Simulation summary

[HSE] AgCuCdSiTe4 (I-4): theoretical band gap = 1.1 eV